First-principles data

TiMoN (I41md), +1% uniaxial strain along [110] by r²SCAN -> electronic density of states near the Fermi level (within about 0.2 eV) 0.691 states/eV per atom, strain energy 1.073 meV atom⁻¹, uniaxial stress (+ tensile, − compressive) 2.944 GPa
SrCd2Hg6 (Immm) by GGA-PBEsol -> heat of formation -0.2 eV atom⁻¹
α2-trititanium aluminide, (10-10)-plane biaxial strain: -1.2% by HISS -> theoretical band gap 0.0 eV; vs lab value: unstrained Ti3Al (P63/mmc): band gap 0 eV (metallic, no gap)
Ir5Ni3 (I-4m2), (001)-plane biaxial strain: -0.8% by TM -> electronic density of states near the Fermi level (within about 0.2 eV) 1.574 states/eV per atom
Co3Mo2Al (P4/mmm), on the lattice of Ti3Mo2Al by r²SCAN -> net magnetic moment μ 1.0 μB/atom
HfTaTi2O8 (C2/m), on the lattice of HfTaNb2O8 by r²SCAN -> theoretical band gap 0.0 eV
Cs4K2SbP (P-6m2), +2% uniaxial strain along [0001] by r²SCAN -> strain energy 0.933 meV atom⁻¹, uniaxial stress (+ tensile, − compressive) 0.335 GPa
Al5Ag (Pmma) by r2SCAN+SOC -> volume 16 Å3/atom
magnesium indium telluride (MgIn2Te4) (Ama2) by MACE-MPA-0 (machine-learned potential) -> Voigt–Reuss–Hill shear modulus 11.91 GPa, Young's modulus E in the Hill approximation 30.71 GPa, νH 0.289, longitudinal wave velocity of the polycrystalline aggregate 2.856 km s⁻¹, transverse acoustic velocity vT in polycrystalline form 1.555 km s⁻¹, ΘD (elastic) 155.2 K
VCo2Al (P4/mmm) by MACE-MPA-0 (machine-learned potential) -> C44 104.6 GPa, νH 0.379
Hf3Si3N8 (R3), (0001)-plane biaxial strain: +4.5% by MS2 -> strain energy 33.69 meV atom⁻¹, mean in-plane stress σ∥ (positive = tensile) 8.913 GPa
A-type diterbium trioxide by GGA-PBEsol -> net magnetic moment μ 2.4 μB/atom